DFT results

At the r2SCAN+D4 level, the neutral N_i defect in MgCu5 (R32, No. 155) (24 atoms per supercell) shows a mean density of states in a window of roughly ±0.4 eV centred on E_F of 0.295 states/eV per atom.